Computed values

Calculations on Ag2CdGeS4 (Pna21, orthorhombic) with r²SCAN yield a magnetic moment per atom of 0.00 Bohr magnetons per atom.
With r²SCAN, we obtain for CaGd2MgAlSi3O11N (F222, orthorhombic) (remark: the magnetic order is undecided) a magnetic moment per atom of 0.00 Bohr magnetons per atom.
Calculations on CoGaAl (Pnma, orthorhombic) with r²SCAN yield a magnetic moment per atom of 0.00 Bohr magnetons per atom.
With r²SCAN+U, we obtain for Al12Mo12O35N (Cm) (remark: the magnetic order is undecided) a magnetic moment per atom of 0.02 Bohr magnetons per atom.